PET-OMat-S (machine-learned potential) run on Sc3RhGa2 (space group P4/mmm), neutral Ga vacancy, 24-atom cell, from the pure elements (remark: doubtful: it relaxed to a cell whose proportions differ from the given one's by over 8%) finished: formation energy = 1.46 eV
PBEsol run on intermetallic Ir7Pt (space group Fm-3m, #225), neutral O interstitial defect (O_{i}), Pt-rich limit, 32-atom supercell finished: formation energy = 2.77 eV
r²SCAN+rVV10 run on BaSr2O (barium strontium oxide) (space group Fd-3m, #227), neutral Sr monovacancy (V_{Sr}), 32-atom supercell, elemental reference states (remark: doubtful) finished: formation energy = 0.20 eV
PBEsol run on intermetallic Sr2ZnGa2 (space group C2/m, #12), neutral Zn monovacancy (V_{Zn}), 30-atom supercell, elemental reference states finished: formation energy = 1.07 eV